Computed values

Within DFT-r2SCAN, the (S_C + H_i) complex in 4H-carborundum (4H polytype, charge +1, Cs symmetry, local vibrational mode: the 3rd highest of 3) is found to have a share of the mode's kinetic energy (on the defect's H) of 0.94 and an angle of the motion from the c axis (for the defect's H) of 20 degrees.